At the r²SCAN+rVV10 with HSE06 band edges level, a NbSe$_{2}$(0001) contact on HfPdSn(110) (remark: this method failed a lab check: a barrier's change between two metals on one substrate) shows an electron barrier of 0.112 eV and a hole barrier of 0.468 eV.